Calculated properties

Within Boltzmann equation in r2SCAN, orthorhombic Sr2Ge (Pnma) is found to have a proportion of the phonon thermal conductivity due to interband tunnelling at 300 K in r2SCAN of 16.24 %, a max/min LTC anisotropy at 300 K (DFT-r2SCAN + BTE) of 1.08, a r2SCAN BTE phonon thermal conductivity κ_ph in the direction of poorest heat conduction at 300 K of 1.17 W/mK, a mode-averaged phonon linewidth normalized by frequency at 300 K with the r2SCAN meta-GGA of 2.6 % and a directionally averaged lattice thermal conductivity κ_L at 300 K from the r2SCAN phonon BTE of 1.22 W/mK.

hexagonal HfBeSi (#194) was studied in r2SCAN+rVV10, where its V/N equals 13.9 Å³/atom.

tetragonal Fe5Al4Si (#123) was studied in r2SCAN meta-GGA, where its magnetization M equals 0.27 μ_B/atom.

Within r2SCAN+rVV10, Mg4Te3Se (Pmm2) is found to have an E_f of -1.12 eV per atom.

Within r2SCAN meta-GGA, the (10-10) hexagonal ZrMn6GaSn5 surface (#187) is found to have a specific surface energy of 1.04 J/m².

Within r2SCAN+rVV10, rhombohedral Zr5As2Te4 (#166) is found to have a V/N of 24.4 Å³/atom.

triclinic Gd2Mo4O15 (#2) was studied in r2SCAN+U with the gap of HSE06, with independent particles, where its film extinction coefficient at 365 nm equals 0.00 and its film refractive index at 365 nm equals 2.27.

orthorhombic SrBiO2Cl (#63) was studied in HSE06 with spin-orbit coupling, where its signed inversion gap at the HSE06 level (positive if normal, negative if inverted) equals 4.82 eV, its HSE06 band gap including spin–orbit coupling equals 4.20 eV and its topological bandgap E_g,topo (HSE06) equals 0.00 eV.

CsAs2Te4 (P1) was studied in r2SCAN+rVV10, where its crystallographic density D_x equals 5.02 g/cc, its decomposition energy (negative if stable) equals 60 meV per atom and its cohesive energy of the solid equals 2.70 eV per atom.

Within HSE06 hybrid DFT, orthorhombic CdAl4As4S (#44) is found to have a calculated band gap E_g of 2.36 eV.

Within Eliashberg theory (on r2SCAN's linear response, with PBEsol's spin-orbit correction), rhombohedral Sc2BiP (#166) is found to have a γ (r2SCAN, with SOC correction if any) of 3.36 mJ/(mol K²), an anisotropic Eliashberg T_c (r2SCAN, with any spin-orbit correction) of 0.0 K, an electron-phonon mass enhancement parameter λ of 0.21, an isotropic Eliashberg T_c of 0.0 K, a product λ⟨ω²⟩ of EPC constant and mean square phonon frequency in r2SCAN, with any SOC correction of 122 meV² and an ω_log (r2SCAN, with any SOC correction) of 18.8 meV.

Within HSE06 hybrid DFT, triclinic La2B4O9 (#2) is found to have a V/N of 10.3 Å³/atom.